We ran r²SCAN-D4//ωB97X-D3(BJ) on gaseous IrMeF3⁻ (triplet, anion of: trifluoro(methyl)iridium) (remark: the singlet is spin-contaminated, so the true gap is probably about twice this) and found that its singlet–triplet electronic energy gap (ES − ET) is 0.36 eV.
When gaseous Ir(C5Me5) (name: (pentamethylcyclopentadienyl)iridium) is calculated with r²SCAN-D4//ωB97X-D3(BJ) (remark: a ground state's spin is unsure), the singlet–triplet electronic energy gap (ES − ET) is 0.12 eV.
When gaseous MoOBr⁺ (triplet, cation of: bromooxomolybdenum) is calculated with PBE0-D3(BJ)//ωB97X-D3(BJ) (remark: the singlet is spin-contaminated, so the true gap is probably about twice this), the singlet–triplet electronic energy gap (ES − ET) is 0.30 eV.
We ran ωB97M-V//ωB97X-D3(BJ) on gaseous IrF6⁺ (triplet, cation of: iridium hexafluoride) (remark: the singlet is spin-contaminated, so the true gap is probably about twice this) and found that its singlet–triplet electronic energy gap (ES − ET) is 0.25 eV.
When gaseous RuF3⁺ (triplet, cation of: ruthenium trifluoride) is calculated with r²SCAN-D4//ωB97X-D3(BJ) (remark: the singlet is spin-contaminated, so the true gap is probably about twice this; a ground state's spin is unsure), the singlet–triplet electronic energy gap (ES − ET) is 0.27 eV.
We ran r²SCAN-D4//ωB97X-D3(BJ) on gaseous IrCp(OH2) (name: aqua(cyclopentadienyl)iridium) (remark: a ground state's spin is unsure) and found that its singlet–triplet electronic energy gap (ES − ET) is 0.21 eV.
We ran ωB97M-V//ωB97X-D3(BJ) on gaseous Pt(OH)⁺ (triplet, cation of: hydroxoplatinum) (remark: the singlet is spin-contaminated, so the true gap is probably about twice this) and found that its singlet–triplet electronic energy gap (ES − ET) is 0.18 eV.
We ran r²SCAN-D4//ωB97X-D3(BJ) on gaseous WCl3Br2⁻ (triplet, anion of: dibromotrichlorotungsten) (remark: the singlet is spin-contaminated, so the true gap is probably about twice this) and found that its singlet–triplet electronic energy gap (ES − ET) is 0.40 eV.
We ran ωB97M-V//ωB97X-D3(BJ) on gaseous MoF3Cl (name: chlorotrifluoromolybdenum) (remark: the singlet is spin-contaminated, so the true gap is probably about twice this) and found that its singlet–triplet electronic energy gap (ES − ET) is 0.35 eV.
We ran r²SCAN-D4//ωB97X-D3(BJ) on gaseous RhF(OH)⁺ (triplet, cation of: fluoro(hydroxo)rhodium) (remark: the singlet is spin-contaminated, so the true gap is probably about twice this) and found that its singlet–triplet electronic energy gap (ES − ET) is 0.23 eV.
We ran B2GP-PLYP-D3(BJ)//ωB97X-D3(BJ) on gaseous ZrEtCl (name: chloro(ethyl)zirconium) (remark: the singlet is spin-contaminated, so the true gap may differ much; a ground state's spin is unsure) and found that its singlet–triplet electronic energy gap (ES − ET) is 0.11 eV.
We ran B2GP-PLYP-D3(BJ)//ωB97X-D3(BJ) on gaseous TaCl(OH)⁻ (triplet, anion of: chloro(hydroxo)tantalum) (remark: the singlet is spin-contaminated, so the true gap is probably about twice this; a ground state's spin is unsure) and found that its singlet–triplet electronic energy gap (ES − ET) is 0.20 eV.
We ran ωB97M-V//ωB97X-D3(BJ) on gaseous RhF2(OH) (name: difluoro(hydroxo)rhodium) and found that its singlet–triplet electronic energy gap (ES − ET) is 0.18 eV.
We ran B2GP-PLYP-D3(BJ)//ωB97X-D3(BJ) on gaseous GeN⁺ (triplet, cation of: germanium mononitride) (remark: the singlet is spin-contaminated, so the true gap is probably about twice this) and found that its singlet–triplet electronic energy gap (ES − ET) is 0.53 eV.
We ran ωB97M-V//ωB97X-D3(BJ) on gaseous Bi(OMe) (name: methoxobismuth) (remark: the singlet is spin-contaminated, so the true gap is probably about twice this) and found that its singlet–triplet electronic energy gap (ES − ET) is 0.22 eV.
We ran r²SCAN-D4//ωB97X-D3(BJ) on gaseous RuHCl2⁻ (triplet, anion of: dichlorohydridoruthenium) (remark: the singlet is spin-contaminated, so the true gap is probably about twice this) and found that its singlet–triplet electronic energy gap (ES − ET) is 0.32 eV.
We ran PBE0-D3(BJ)//ωB97X-D3(BJ) on gaseous ZrHCl2⁻ (triplet, anion of: dichlorohydridozirconium) (remark: the singlet is spin-contaminated, so the true gap may differ much; a ground state's spin is unsure) and found that its singlet–triplet electronic energy gap (ES − ET) is 0.13 eV.
We ran B2GP-PLYP-D3(BJ)//ωB97X-D3(BJ) on gaseous IrCl3(NH2)⁻ (triplet, anion of: amidotrichloroiridium) (remark: a ground state's spin is unsure) and found that its singlet–triplet electronic energy gap (ES − ET) is -0.02 eV.
We ran r²SCAN-D4//ωB97X-D3(BJ) on gaseous CoCl(CO)3 (name: tricarbonylchlorocobalt) (remark: a ground state's spin is unsure) and found that its singlet–triplet electronic energy gap (ES − ET) is 0.27 eV.
We ran ωB97M-V//ωB97X-D3(BJ) on gaseous NiMe⁺ (triplet, cation of: methylnickel) (remark: the singlet is spin-contaminated, so the true gap is probably about twice this) and found that its singlet–triplet electronic energy gap (ES − ET) is 0.38 eV.
When gaseous IrOI2⁻ (triplet, anion of: diiodooxoiridium) is calculated with r²SCAN-D4//ωB97X-D3(BJ) (remark: the singlet is spin-contaminated, so the true gap is probably about twice this), the singlet–triplet electronic energy gap (ES − ET) is 0.25 eV.
When gaseous Ti(SH)2 (name: bis(sulfanyl)titanium) is calculated with ωB97M-V//ωB97X-D3(BJ) (remark: the singlet is spin-contaminated, so the true gap is probably about twice this), the singlet–triplet electronic energy gap (ES − ET) is 0.35 eV.
We ran B2GP-PLYP-D3(BJ)//ωB97X-D3(BJ) on gaseous NbMe3 (name: trimethylniobium) (remark: the singlet is spin-contaminated, so the true gap may differ much) and found that its singlet–triplet electronic energy gap (ES − ET) is 0.18 eV.
When gaseous Mo(OH)3⁺ (triplet, cation of: trihydroxomolybdenum) is calculated with r²SCAN-D4//ωB97X-D3(BJ) (remark: a ground state's spin is unsure), the singlet–triplet electronic energy gap (ES − ET) is 0.28 eV.